Simulation summary

Q: What does GGA-PBEsol give for CrNbTa in Imma?
A: The near-Fermi-level density of states (DOS, window half-width ≈ 0.2 eV) is 0.546 states/eV per atom, the G_VRH is 77.88 GPa, the Hill-averaged Young's modulus is 208.3 GPa, the ν_VRH is 0.337, the longitudinal sound speed in the polycrystalline material is 5.310 km s⁻¹ and the transverse wave speed c_T in a polycrystalline solid is 2.631 km s⁻¹.

Task: estimate the HSE03 result for BLu₂ in Fm3̄m.
Answer: near-Fermi-level density of states (DOS, window half-width ≈ 0.2 eV) 0.316 states/eV per atom, average band velocity magnitude at E_F 5.828 10⁵ m/s, G_VRH 42.06 GPa, Hill-averaged Young's modulus 107.8 GPa, ν_VRH 0.281 and longitudinal sound speed in the polycrystalline material 3.766 km s⁻¹

Task: estimate the GGA-PBEsol result for OsB2 in P63/mmc.
Answer: near-Fermi-level density of states (DOS, window half-width ≈ 0.2 eV) 0.327 states/eV per atom, G_VRH 196.2 GPa, Hill-averaged Young's modulus 493.7 GPa, C11 487.6 GPa, C12 184.2 GPa and C13 239.0 GPa
In experiments on OsB2 (Pmmn), the Young's modulus is 410 GPa.

Q: What does r²SCAN+D3(BJ) give for La3In2Ga in P-3m1 (+0.75% uniaxial strain along [11-20])?
A: The near-Fermi-level density of states (DOS, window half-width ≈ 0.2 eV) is 0.484 states/eV per atom, the ΔE vs. the undeformed cell is 0.301 meV per atom and the longitudinal stress in uniaxial tension (+) or compression (−) is 0.454 GPa.